Simulation summary

hybrid DFT (HSE06) run on Cd3Zn2S5(100) slab (space group C2), 17.9 Å slab finished: ionization potential (IP) = 6.67 eV
DFT (r2SCAN) run on strontium sulfite(010) slab (space group P2_1/m), 7.9 Å slab finished: ionization potential (IP) = 5.92 eV
r²SCAN+D3(BJ)-ATM run on Sr5S4Se (space group C2/m), (100) surface, 6.1 Å film finished: ionization potential (IP) = 3.59 eV
DFT (r2SCAN) run on MgZn3Te4(11-20) slab (space group P3m1), 8.7 Å slab finished: ionization potential (IP) = 5.74 eV
HSEsol+SOC run on K4OBr2 (space group I4/mmm), (100) surface, 10.2 Å film finished: ionization potential (IP) = 3.56 eV
DFT-PBEsol run on manganese pyroarsenate(110) slab (space group C2/m), 15.7 Å slab (remark: not the ground state) finished: ionization potential (IP) = 5.11 eV
HISS run on Pb2CdSeTe2(11-20) slab (space group P3m1), 6.6 Å slab finished: ionization potential (IP) = 5.37 eV
DFT (LDA) run on Cd2HgSSe2(100) slab (space group I-4m2), 6.4 Å slab finished: ionization potential (IP) = 5.72 eV
DFT-PBEsol run on GaBiTe2 (space group R-3m), (10-10) surface, 5.1 Å film finished: ionization potential (IP) = 4.33 eV
HSE06@PBE run on tin dioxide(001) slab (space group Fd-3m), 6.7 Å slab finished: ionization potential (IP) = 7.54 eV [expt.: SnO2 (P42/mnm): ionisation energy 7.9 eV]
DFT (r2SCAN) run on Ca2Zn2SiGe(11-20) slab (space group P-6m2), 8.4 Å slab finished: ionization potential (IP) = 3.72 eV
DFT (r2SCAN) run on KInSbH(11-20) slab (space group R3m), 9.1 Å slab finished: ionization potential (IP) = 4.14 eV
WC run on dibarium silicide(010) slab (space group Pnma), 10.5 Å slab finished: ionization potential (IP) = 0.98 eV
DFT-PBEsol run on ZrSe2I2, Hf-on-Zr substitution (Hf(Zr)) in a sheet, x_Hf = 16.7% finished: ionization potential (IP) = 5.76 eV
hybrid DFT (HSE06) run on GeSi2(001) slab (space group Pmna), H-capped slab of thickness 11.0 Å finished: ionization potential (IP) = 5.04 eV
HISS run on NaCd2InS4 (space group I-42m), (100) surface, 15.1 Å film finished: ionization potential (IP) = 6.92 eV
hybrid DFT (HSE06) run on In2Ga2BAs5(010) slab (space group Cm), 5.9 Å slab finished: ionization potential (IP) = 5.32 eV
DFT-PBEsol run on BaH2TeO2F4(100) slab (space group Pmn2_1), 12.3 Å slab finished: ionization potential (IP) = 6.98 eV
hybrid DFT (HSE06) run on silver nickelate, film, in (001) orientation,, ≈7-Å-thick layer, indices in the ordered crystal's lattice basis finished: ionization potential (IP) = 6.03 eV
DFT (LDA) run on cadmium telluride(001) slab (space group Pbca), 8.0 Å slab finished: ionization potential (IP) = 5.67 eV [expt.: CdTe (F-43m): ionisation energy 5.7 eV]
DFT-PBEsol run on Al2MnWO8(010) slab (space group Cmmm), 9.7 Å slab finished: ionization potential (IP) = 6.68 eV
DFT-PBEsol run on CsNa2F3(010) slab (space group Immm), 11.4 Å slab finished: ionization potential (IP) = 6.00 eV
hybrid DFT (HSE06) run on potassium hexabromoiridate(IV) (space group C2/m), (001) surface plane, 17.8 Å slab finished: ionization potential (IP) = 6.52 eV
PBEsol+D3(BJ) run on Mg2SSe(110) slab (space group I-42d), 12.3 Å slab finished: ionization potential (IP) = 6.36 eV
hybrid DFT (HSE06) run on CsIF(110) slab (space group I4/mmm), 6.2 Å slab finished: ionization potential (IP) = 5.94 eV
hybrid DFT (HSE06) run on GaAl4P4As (space group Imm2), (100) surface, 5.8 Å film finished: ionization potential (IP) = 5.93 eV
hybrid DFT (HSE06) run on NaAuO2 (space group Cmcm), (100) surface, 3.6 Å film finished: ionization potential (IP) = 5.79 eV
DFT-PBEsol run on silver tellurite(001) slab (space group P2_1/c), 7.2 Å slab finished: ionization potential (IP) = 4.76 eV
HISS run on KCd2F5 (space group Immm), (100) surface, 3.5 Å film finished: ionization potential (IP) = 8.98 eV
DFT-PBEsol run on In5NP3As (space group R3m), (11-20) surface, 4.1 Å film finished: ionization potential (IP) = 5.42 eV
hybrid DFT (HSE06) run on Al3As2Sb(010) slab (space group Pmn2_1), 12.4 Å slab finished: ionization potential (IP) = 5.47 eV
DFT (r2SCAN) run on CaMgSb(100) slab (space group I4/mmm), 8.8 Å slab finished: ionization potential (IP) = 3.66 eV